compound	symmetry	case	functional	remark	result
ZrAl2Sn	Pmm2	-2% uniaxial strain along [100]	DFT (PBE)	-	density of states within about 0.2 eV of the Fermi level 0.401 states/eV per atom; mean Fermi velocity 4.882 10⁵ m/s; energy relative to the unstrained cell 3.674 meV/atom; uniaxial stress, positive in tension -2.970 GPa
WPI	P$\bar{6}$m2	under an applied pressure of 8 GPa	DFT-LDA	-	density of states within about 0.2 eV of the Fermi level 0.447 states/eV per atom
RbZrBr$_{3}$	P6$_{3}$/mmc	shear strain of +4.5% between the [1$\bar{1}$00] and [11$\bar{2}$0] directions	DFT (PBEsol)	-	density of states within about 0.2 eV of the Fermi level 0.469 states/eV per atom; energy relative to the unstrained cell 0.915 meV/atom; shear stress 0.239 GPa
niobium carbide	P$\bar{6}$m2	-	PBE+rVV10L	-	density of states within about 0.2 eV of the Fermi level 0.843 states/eV per atom; mean Fermi velocity 3.600 10⁵ m/s
CdGeAs2	P3m1	at 2 GPa	PBE+D3	-	density of states within about 0.2 eV of the Fermi level 0.386 states/eV per atom; mean Fermi velocity 3.583 10⁵ m/s
PtCoAl$_{2}$	P4/mmm	-	DFT-LDA	-	density of states within about 0.2 eV of the Fermi level 0.489 states/eV per atom; mean Fermi velocity 4.810 10⁵ m/s; spin polarisation near the Fermi level -1.44 %; largest spin moment on one atom 0.589 μB
AgCuAu$_{2}$Sn$_{2}$	Immm	+1% biaxial strain parallel to (010)	DFT (PBE)	-	density of states within about 0.2 eV of the Fermi level 0.368 states/eV per atom; mean in-plane stress, positive in tension 0.798 GPa
PdCuSn$_{8}$	C222	+2.4% [100] uniaxial strain	PBE+SOC	-	density of states within about 0.2 eV of the Fermi level 0.412 states/eV per atom
V$_{2}$WNb$_{2}$C$_{5}$	R$\bar{3}$m	-	DFT (PBEsol)	-	density of states within about 0.2 eV of the Fermi level 0.514 states/eV per atom
rock-salt lutetium monosulfide	Fm$\bar{3}$m	-	DFT (PBEsol)	-	density of states within about 0.2 eV of the Fermi level 0.411 states/eV per atom; mean Fermi velocity 9.545 10⁵ m/s
half-Heusler DyPtBi	-	+3.6% biaxial strain parallel to (001)	TPSS	-	density of states within about 0.2 eV of the Fermi level 1.614 states/eV per atom; mean Fermi velocity 0.900 10⁵ m/s; spin polarisation near the Fermi level -85.73 %; largest spin moment on one atom 4.555 μB
AgAl$_{4}$	P$\bar{6}$m2	-	DFT-LDA	-	density of states within about 0.2 eV of the Fermi level 0.356 states/eV per atom
As	Pm-3m	-	optB88-vdW	doubtful	density of states within about 0.2 eV of the Fermi level 0.449 states/eV per atom
Ni3Al2	P4/mmm	+0.75% biaxial strain in the (001) plane	DFT (PBE)	-	density of states within about 0.2 eV of the Fermi level 0.672 states/eV per atom; spin polarisation near the Fermi level -11.23 %
Co$_{4}$HfZrSi$_{4}$	C2/m	-	rSCAN	-	density of states within about 0.2 eV of the Fermi level 0.456 states/eV per atom
Hf3Ti2N5	R-3m	-1% uniaxial strain along [0001]	rev-vdW-DF2	-	density of states within about 0.2 eV of the Fermi level 0.350 states/eV per atom
MnFePdPt	Pmm2	using the MnFePdNi cell parameters	WC	-	density of states within about 0.2 eV of the Fermi level 1.132 states/eV per atom; mean Fermi velocity 2.726 10⁵ m/s; spin polarisation near the Fermi level 4.68 %; largest spin moment on one atom 3.095 μB
TaWRh$_{3}$Cu	R3m	using the TaWCo$_{3}$Cu cell parameters	DFT (PBE)	-	density of states within about 0.2 eV of the Fermi level 0.869 states/eV per atom
ordered Hf$_{0.5}$Ti$_{0.5}$N	P$\bar{6}$m2	+2% [1$\bar{1}$00] uniaxial strain	DFT (PBE)	-	density of states within about 0.2 eV of the Fermi level 0.262 states/eV per atom; energy relative to the unstrained cell 5.829 meV/atom; uniaxial stress, positive in tension 8.574 GPa
TaSnPtS$_{6}$	P3m1	-	rev-vdW-DF2	-	density of states within about 0.2 eV of the Fermi level 0.237 states/eV per atom; shear modulus (Hill average) 29.60 GPa; Young's modulus (Hill average) 73.29 GPa; elastic constant C11 159.2 GPa; elastic constant C12 44.51 GPa; elastic constant C13 19.83 GPa
TaHf$_{2}$V$_{2}$N$_{5}$	R3m	under an applied pressure of 4 GPa	revTPSS	-	density of states within about 0.2 eV of the Fermi level 0.601 states/eV per atom
NbRh	Pmma	-	r2SCAN meta-GGA	-	density of states within about 0.2 eV of the Fermi level 0.945 states/eV per atom; mean Fermi velocity 4.200 10⁵ m/s
TaVN	P4/nmm	-	r2SCAN+rVV10	-	density of states within about 0.2 eV of the Fermi level 0.455 states/eV per atom
double perovskite Ba$_{2}$MgOsO$_{6}$	-	under an applied pressure of 3 GPa	DFT-LDA	-	density of states within about 0.2 eV of the Fermi level 0.672 states/eV per atom; largest spin moment on one atom 0.002 μB
ordered W$_{0.5}$Mo$_{0.5}$O$_{3}$	P4/mmm	under an applied pressure of 2.5 GPa	DFT (PBE)	doubtful	density of states within about 0.2 eV of the Fermi level 0.082 states/eV per atom
CdZnNI	R3m	using the MgZnNI cell parameters	DFT (PBE)	-	density of states within about 0.2 eV of the Fermi level 0.122 states/eV per atom
L1₁-ordered PtCu	-	+1% [0001] uniaxial strain	DFT-LDA	-	density of states within about 0.2 eV of the Fermi level 0.391 states/eV per atom; mean Fermi velocity 7.990 10⁵ m/s; energy relative to the unstrained cell 1.337 meV/atom; uniaxial stress, positive in tension 3.192 GPa
L12 Pt$_{3}$Zn	-	+3% [001] uniaxial strain	DFT (PBEsol)	-	density of states within about 0.2 eV of the Fermi level 0.902 states/eV per atom; energy relative to the unstrained cell 5.712 meV/atom; uniaxial stress, positive in tension 4.592 GPa
actinium dihydride	Fm$\bar{3}$m	-0.75% [111] uniaxial strain	LDA+SOC	-	density of states within about 0.2 eV of the Fermi level 0.301 states/eV per atom; mean Fermi velocity 5.657 10⁵ m/s; energy relative to the unstrained cell 0.318 meV/atom; uniaxial stress, positive in tension -0.823 GPa
ReSeTe	P-6m2	-	PBE+D3(BJ)	-	density of states within about 0.2 eV of the Fermi level 0.855 states/eV per atom; spin polarisation near the Fermi level 13.39 %; largest spin moment on one atom 0.536 μB
CoPdGe$_{2}$	P2$_{1}$	-1% biaxial strain parallel to (001)	DFT (PBE)	-	density of states within about 0.2 eV of the Fermi level 0.502 states/eV per atom
HfVW2Si4	Pmm2	-	DFT (PBE)	-	density of states within about 0.2 eV of the Fermi level 0.559 states/eV per atom